Computed values

r²SCAN on r²SCAN+rVV10 geometries gives an O atom (in C4H10AlO4; bonded to H and O) of the adsorbed product of the step O-AlMe(OiPr)* + O3 → O-AlMe(OCMe2-OOOH)* (earlier: AlMe2(OiPr) monomer binds at O-H and loses Me as CH4) on α-cristobalite SiO2(101) with 4.9 single silanols per nm² (coverage 0.61 per nm²) (remark: the product may have lower forms; less sure, as electrons probably drifted into a level that the hole pulls down) a Bader charge of O (with the core hole, counting its charge) of -0.39 e and an adsorbate's gain of Bader electrons with the core hole (which overstates the charge transfer) of 0.08.
r²SCAN on r²SCAN+rVV10 geometries predicts that an O atom (bonded to 2 Al and Ni of the surface; one of 3 alike) of reacted O3 (split into 3 × O (on Al and Ni)) on bare (110) face of NiAl (coverage 1.08 per nm²) (remark: other products may be lower) has a Bader charge of O (ground state) of -1.50 e, a Bader charge of O (with the core hole, counting its charge) of -0.95 e, an adsorbate's gain of Bader electrons with the core hole (which overstates the charge transfer) of 0.46 and a range of the initial-state O 1s shifts over the like atoms (highest less lowest) of 0.14 eV.
DFT-r2SCAN gives interstitial Ta in alpha-Al2O3 (space group R-3c) (charge +3, atom: O with 2 Al at 1.80 to 1.82 Å and 1 Ta at 1.90 Å, 1.9 Å from the defect) a Bader charge of O (ground state) of -1.43 e and a change in the Bader charge of O (from the perfect crystal) of 0.24 e.
DFT-r2SCAN predicts that a Ge dopant on a Zr site next to interstitial O (Ge_{Zr}–Oᵢ) in monoclinic ZrO₂ (space group P2₁/c, monoclinic) (charge -2, on the O site with 3 Zr at 2.05 to 2.16 Å) has a Bader charge of O (one atom 2.7 Å from the defect's centre) of -1.29 e, a Bader charge of O (one atom 2.9 Å from the defect's centre) of -1.32 e, a Bader charge of O (one atom 3.1 Å from the defect's centre) of -1.29 e, a Bader charge of O (one atom 3.2 Å from the defect's centre) of -1.33 e, a Bader charge of Zr (one atom 3.3 Å from the defect's centre) of 2.68 e and a Bader charge of O (one atom 3.3 Å from the defect's centre) of -1.37 e.
r²SCAN on r²SCAN+rVV10 geometries predicts that a surface O atom (bonded to Hf, and to Si of the adsorbate; accepting an H bond from O; level with the adsorbate-free surface's top heavy atom) beside the adsorbed product of the step O-H* + SiMe3(NMe2) → O-SiMe3* + HNMe2 on amorphous HfO2 with 6.7 OH per nm² (coverage 0.84 per nm²) (remark: one small patch, and a learned potential made the glass; the product may have lower forms) has a Bader charge of O (ground state) of -1.49 e and a Bader charge of O (with the core hole, counting its charge) of -0.86 e.
r²SCAN on r²SCAN+rVV10 geometries gives a surface O atom (bonded to 6 La; 3.2 Å below the surface's top heavy atom; one of 2 alike) of hydroxylated (0001) surface of hexagonal La₂O₃ with 10.0 OH groups per nm² (remark: one of several forms of this termination; the surface is metastable, as it has a lower form; a little less sure, as it converged slowly) a Bader charge of O (with the core hole, counting its charge) of -0.86 e.
DFT-r2SCAN predicts that an Al dopant on a Ga site next to a Li dopant on a Zn site (Al_{Ga}–Li_{Zn}) in monoclinic InGaZnO₄ (space group P2/m, monoclinic) (Ga and Zn ordered in rows, charge -1, atom: O with 1 Ga at 1.85 Å, 1 Zn at 1.95 Å, 1 Al at 1.98 Å and 1 Li at 1.99 Å, 2.0 Å from the defect) has a Bader charge of O (ground state) of -1.41 e and a change in the Bader charge of O (from the perfect crystal) of -0.11 e.
r²SCAN on r²SCAN+rVV10 geometries predicts that an O atom (in Cl2MoO; bonded to Mo, and to Si of the surface) of reacted MoOCl4 (split into Cl2MoO (on Si) and 2 × Cl (on Si)) on bare Si(100), with buckled dimers (p(2×2)) (coverage 0.85 per nm²) (remark: other products may be lower; less sure, as electrons probably drifted into a level that the hole pulls down) has a Bader charge of O (with the core hole, counting its charge) of -0.81 e and an adsorbate's gain of Bader electrons with the core hole (which overstates the charge transfer) of 0.44.